With GLLB-SC, we obtain for ordered W₀.₂₅Mo₀.₇₅S₂ in P6̄m2, #187 a computed smallest direct gap of 1.886 eV.

With PBE+U, we obtain for Co₂BaNaF₇ in Imma, #74 a net magnetic moment μ of 0.00 Bohr magnetons per atom.